optB88-vdW run on W₂Mo₂SeTe₇ [P3m1, No. 156] finished: orientationally averaged effective hole mass (harmonic average) = 1.197 mₑ